Q: What does MACE-MPA-0 (machine-learned potential) give for Fe7Co5NiPt [#38] (remark: doubtful: the cell and its end members may not have kept one structure)?
A: The energy relative to the composition-weighted average of Fe7Co5Ni2 and Fe7Co5Pt2 in their Cmmm forms is -2.163 meV atom⁻¹.